Calculated properties

I4/mmm TiAl3(112) on Fm-3m NiSi2(110)
functional: r2SCAN+rVV10
work of separation W_sep: 2.72 J/m2
minimum distance across the interface d_min: 2.46 Å
Φ(film) − Φ(substrate): -0.48 eV

CaS(100) covered by BaSrTi2O6(110) [perovskite (100)]
functional: r2SCAN+rVV10 with HSE06 band edges
VBM of the film relative to the substrate: -1.72 eV
CBM of the film relative to the substrate: -1.81 eV

AlB2-type YSi2(10-11) on InGaSb2(100) [zincblende (110)]
functional: r2SCAN+rVV10
remark: this method failed a lab check: work of separation
work of separation W_sep: 0.84 J/m2

largely disordered Zr3Cu electrode on ZrO2
functional: r2SCAN with HSE06 band edges
remark: a learned potential made the glass; doubtful
φBp: 4.243 eV

Pt/GaN junction, Pt(311) on GaN(10-10), with O_N at the interface, 2.02×10¹⁴ cm⁻²
functional: hybrid DFT (HSE06)
remark: the reference site may not be converged; a lone dopant may differ; an idealized interface; the same calculation in r2SCAN failed its lab check on Si and Ge
segregation energy from bulk GaN: -1.89 eV

GaN–Ca0.7Al0.3O0.99N0.11 interface
functional: r2SCAN with hybrid band edges
remark: a learned potential made the glass; this method failed a lab check: barrier for electrons
conduction-edge offset (barrier for electrons): 1.367 eV

Se_Si at the TiSi(010)/Si(110) interface, 1.59×10¹⁴ cm⁻²
functional: hybrid DFT (HSE06)
remark: an idealized interface; the same calculation in r2SCAN failed its lab check
Schottky barrier height for electrons, φBn: 0.33 eV
Schottky barrier height for holes: 0.82 eV

VB in contact with 3C-SiC(100)
functional: r2SCAN with HSE06 band edges
remark: this method failed its lab check
φBn: 0.09 eV
φBp: 2.13 eV